{"compound": "W5Si3 (pentatungsten trisilicide)", "space_group": "I4/mcm, no. 140", "system": "W-site vacancy (V_W)", "method": "RPBE + transition-state theory with r2SCAN vibrations", "remark": "the same calculation in r2SCAN missed its lab check on diffusion in compounds", "log10 of the defect's own diffusion coefficient in cm²/s at 300 °C (in the basal plane)": -36.7}
{"compound": "SiF adsorbed on the Mo (321) facet", "method": "rev-vdW-DF2", "net Bader charge on the adsorbate [e]": -0.42, "work function change on adsorption (one adsorbate per 1.11 nm²) [eV]": 0.32, "highest harmonic wavenumber of the adsorbate [cm-1]": 791}
{"compound": "isolated neutral Na–Ge atom pair", "system": "lowest state found, impact parameter b = 0, vs. Ecm", "method": "scalar-relativistic CCSD(T)", "remark": "not checked against measurements", "distance of closest approach (at 1 eV) [Å]": 1.934, "distance of closest approach (at 3 eV) [Å]": 1.757, "distance of closest approach (at 10 eV) [Å]": 1.449, "distance of closest approach (at 30 eV) [Å]": 1.148, "distance of closest approach (at 100 eV) [Å]": 0.881, "distance of closest approach (at 300 eV) [Å]": 0.665}
{"compound": "amorphous Ga2O3 (a-Ga2O3)", "system": "O atom (bonded to 2 Ga; to 3 Ga without the defect; 2.11 Å from the defect) at an O vacancy (charge +2; the missing O was bonded to 3 Ga; nearest metals Ga at 1.9 Å, Ga at 2.0 Å, Ga at 2.1 Å, Ga at 2.7 Å and Ga at 2.9 Å)", "method": "DFT-r2SCAN", "remark": "not checked against measurements; a learned potential made the glass; without the cell's charged background, about 0.2 eV higher per unit of positive charge; with the core hole its sign may differ", "initial-state O 1s binding-energy shift (relative to its element's mean in the defect-free film) [eV]": -0.02, "initial-state O 1s binding-energy shift (relative to the same atom without the defect) [eV]": 0.21}
{"compound": "W(110) with 5.3×10¹⁴ Cl/cm² on its terrace", "system": "etch step *WCl4 + *Cl → WCl5(g) (the W is an adatom, and takes Cl from the terrace), 1.13 nm^2 surface supercell", "method": "RPBE//r2SCAN+rVV10", "remark": "not checked against measurements; the open-shell product is less sure", "reaction energy (to the separated products) [eV]": 2.95, "desorption energy of the gaseous product [eV]": 2.69}
{"compound": "appearance of I⁺ from gaseous PbI4 under electron impact (co-products: PbI3 + 2 e⁻)", "method": "B2GP-PLYP-D3(BJ)//ωB97X-D3(BJ)", "remark": "not checked against measurements", "thermochemical threshold energy at 0 K [eV]": 11.86}
{"compound": "α-cristobalite SiO2(101) surface with 4.9 single silanols/nm²", "system": "etch step (*O)2(*S)SiF + CH3F(g) → (*O)2SiF2 + *S(CH3) (CH3F breaking the Si-S back bond; S in place of one of the site's O neighbours), supercell cross-section 1.63 nm²", "method": "HSE06-D3(BJ)//r2SCAN+rVV10", "computed gap of the thin slab with its surface states (before the step) [eV]": 6.44, "highest occupied level of the slab (before the step, relative to vacuum) [eV]": -7.88, "lowest unoccupied level of the slab (before the step, relative to vacuum) [eV]": -1.44}
{"compound": "AlCpCl2 adsorbed on Al-terminated Al3Ti(110)", "method": "optB88-vdW//rev-vdW-DF2", "remark": "the same calculation in rev-vdW-DF2 missed its lab check on binding energies", "harmonic free energy of adsorption at 10 Pa (200 °C) [eV]": -0.82, "harmonic free energy of adsorption at 10 Pa (300 °C) [eV]": -0.54, "harmonic free energy of adsorption at 10 Pa (400 °C) [eV]": -0.27}
{"compound": "orthorhombic antimony(III) selenide", "system": "P on the Sb site (P_Sb), Wyckoff 4c, CN = 6 (Se), d_avg = 2.95 Å", "method": "r2SCAN+rVV10 with HSE06 band edges", "remark": "a charge may not be stable", "transition level above valence band (+2/0) [eV]": 0.22, "transition level below conduction band (+2/0) [eV]": 1.19, "transition level above valence band (0/-2) [eV]": 1.21, "transition level below conduction band (0/-2) [eV]": 0.20}
{"compound": "NiAl (nickel monoaluminide)", "space_group": "Pm-3m, no. 221", "system": "suspended (110)-oriented film, 1.21 nm in thickness,, 6 atomic planes, ordered array of 8.6 O adatoms per nm² on the upper surface", "method": "DFT-r2SCAN", "remark": "this method missed its lab check on elements' work functions", "work function (mean of the top and bottom faces) [eV]": 5.24}
{"compound": "amorphous InGaZnO4 of low density (4.75 g/cm³)", "system": "Ga atom (with a share of the trapped electrons; neighbours O at 1.85, 1.87 and 1.92 Å; nearest metal In at 2.78 Å; 1.47 Å from the defect) at an O vacancy (charge 0; the missing O was bonded to 1 In, 1 Ga and 1 Zn; nearest metals Ga at 1.5 Å, In at 1.9 Å, Zn at 2.2 Å, Ga at 3.3 Å and Ga at 3.4 Å)", "method": "LAK on r2SCAN geometries", "remark": "such values missed their lab check; a learned potential made the glass", "quadrupole coupling C_Q of ⁷¹Ga [MHz]": -12.7, "field-gradient asymmetry η": 0.78}
{"compound": "interstitial Cu at the Σ5 (310)[001] symmetric tilt grain boundary in diamond-cubic Si", "system": "charge 0, one solute atom per 0.94 nm²", "method": "DD-PBE0", "remark": "not checked against measurements; its electronic state is unsure", "segregation energy from an interstitial site in bulk Si (negative if bound) (most stable site) [eV]": -0.39}
{"compound": "one Au atom on a free-standing trigonal-prismatic (1H) WSe2 monolayer with two adjacent Se top-bottom pairs missing", "system": "initial adsorption site, periodic layer of 77 atoms per supercell", "method": "HSE06+rVV10 on r2SCAN+rVV10 geometries", "highest filled level relative to the vacuum (on the atom's side) [eV]": -5.20, "lowest empty level relative to the vacuum (on the atom's side) [eV]": -4.38}
{"compound": "AlMe2Cl adsorbed on hydroxylated monoclinic ZrO2(-111), with 4.5 bridging OH per nm²", "system": "coverage 0.75 × 10¹⁴ cm⁻², molecular state", "method": "rev-vdW-DF2//r2SCAN+rVV10", "remark": "not checked against measurements; partly dissociated, with a bond stretched by over 18%; counts from the monomer, though the vapour can be largely dimers; a bond of the surface opens", "adsorption energy (negative if bound) [eV]": -2.41}
{"compound": "In-Ga-Zn oxide (amorphous, 2:1:2 metal atomic ratio)", "system": "In atom (with a share of the trapped electrons; neighbours O at 2.13, 2.21, 2.24, 2.26 and 2.33 Å; nearest metal In at 2.81 Å; 2.71 Å from the defect) at interstitial H (charge -1; as a hydroxyl; nearest metals Ga at 2.3 Å, In at 2.4 Å, Zn at 2.7 Å, In at 2.7 Å and Zn at 2.8 Å)", "method": "HSE06 on r2SCAN geometries", "remark": "such values missed their lab check, which had only other elements; a learned potential made the glass; it may ionize in a larger cell; metals trap two of the electrons, and in HSE06 such forms are almost never as stable as charge +1", "quadrupole coupling C_Q of ¹¹⁵In [MHz]": -250, "field-gradient asymmetry η": 0.85}
{"compound": "wurtzite aluminum nitride", "system": "N vacancy, direction-averaged, q = +1, n_def = 1e20 cm⁻³, carrier-phonon scattering not included", "method": "PBEsol (partly with r2SCAN force constants) + T-matrix and Boltzmann transport", "remark": "the same calculation in r2SCAN missed its lab check on dopants that give free carriers; the defect's scattering is probably a little low; a lower structure may have been missed; this charge state may not be the stable one", "lattice thermal conductivity at 200 K [W/(m K)]": 260, "lattice thermal conductivity at 400 K [W/(m K)]": 126, "lattice thermal conductivity at 600 K [W/(m K)]": 86.0}
{"compound": "zinc blende indium(III) arsenide", "system": "O on the As site (O_As), using elemental reference phases for the atomic chemical potentials", "method": "rev-vdW-DF2 with HSE06 band edges", "remark": "not checked against measurements", "formation energy with Fermi level in mid gap [eV]": -1.28, "most stable charge with Fermi level in mid gap [e]": 1}
{"compound": "isolated neutral S–Ag atom pair", "system": "lowest state found, impact parameter b = 0, vs. Ecm", "method": "scalar-relativistic LDA", "remark": "not checked against measurements", "distance of closest approach (at 1 eV) [Å]": 1.686, "distance of closest approach (at 3 eV) [Å]": 1.615, "distance of closest approach (at 10 eV) [Å]": 1.461, "distance of closest approach (at 30 eV) [Å]": 1.257, "distance of closest approach (at 100 eV) [Å]": 1.007, "distance of closest approach (at 300 eV) [Å]": 0.791}
{"compound": "dissociation of adsorbed SiH2OH into adsorbed SiHOH and H on Ru(10-11)", "method": "optB88-vdW//rev-vdW-DF2", "remark": "the same calculation in rev-vdW-DF2 missed its lab check; the barrier may be far too high, as the path may not begin at the reactant's lowest pose", "activation barrier from the adsorbed reactant [eV]": 0.42}
{"compound": "Si0.5Ge0.5(100)-(2×1), with one H on each dimer atom", "system": "band of the Si-H stretch of SiH bonded to three Ge (one mode per cell) at the reacting site after the step Si-H* + Hf(NMe2)4 → Si-Hf(NMe2)3* + HNMe2, 1.2 nm² cell", "method": "DFT-PBEsol", "remark": "one random arrangement of the alloy; the product may have lower forms", "harmonic wavenumber [cm-1]": 2064}
{"compound": "c-boron nitride", "system": "H in an interstitial position (H_i), in the q = +1 charge state", "method": "DFT-r2SCAN", "remark": "rough, as an atom is too loosely held to be harmonic", "on-site force constant of H (softest direction) [eV/Å²]": 1.9, "on-site force constant of H (intermediate direction) [eV/Å²]": 6.5, "on-site force constant of H (stiffest direction) [eV/Å²]": 44.2}
{"compound": "β-Si3N4(0001) slab capped with 6.0 OH/nm² and 6.0 NH/nm²", "system": "etch step (*N)2(*NH)SiF + H2O(g) → (*N)2SiF(OH)···*NH2 (H2O adding across the Si-N back bond (to *NH)), supercell cross-section 1.50 nm²", "method": "transition-state theory on HSE06-D3(BJ)//r2SCAN+rVV10 with a CCSD(T) cluster correction", "remark": "r2SCAN+rVV10 missed its lab check on barriers; the surface is metastable, as it has a lower form", "log10 of the rate of crossing the barrier in s⁻¹ (from the gas at 1 Torr, per free site, 25 °C)": -23.5, "log10 of the rate of crossing the barrier in s⁻¹ (from the gas at 1 Torr, per free site, 250 °C)": -12.6, "log10 of the rate of crossing the barrier in s⁻¹ (from the gas at 1 Torr, per free site, 600 °C)": -6.7, "log10 of the rate constant of crossing the barrier in s⁻¹ (from the adsorbed state, 25 °C)": -20.8, "log10 of the rate constant of crossing the barrier in s⁻¹ (from the adsorbed state, 250 °C)": -6.7, "log10 of the rate constant of crossing the barrier in s⁻¹ (from the adsorbed state, 600 °C)": 0.8}
{"compound": "step Al(N(CH3)2)Cl2* → AlCl2* + N(CH3)2* on the Al/Rh-terminated RhAl(110) surface", "method": "harmonic transition-state theory on RPBE//rev-vdW-DF2", "log10 of the forward rate constant in s⁻¹ (200 °C)": 4.7, "log10 of the forward rate constant in s⁻¹ (300 °C)": 6.1, "log10 of the forward rate constant in s⁻¹ (400 °C)": 7.1, "log10 of the backward rate constant in s⁻¹ (300 °C, per site at unit coverages)": 8.5, "log10 of the reaction probability per collision from the gas (300 °C)": -3.9}
{"compound": "Ti5Si3", "space_group": "P63/mcm", "system": "Li migration by the vacancy mechanism, on Ti's site, paired with a vacancy of Ti", "method": "PBEsol on r2SCAN geometries", "remark": "not checked against measurements", "solute-vacancy binding energy (positive if they attract) [eV]": 0.07}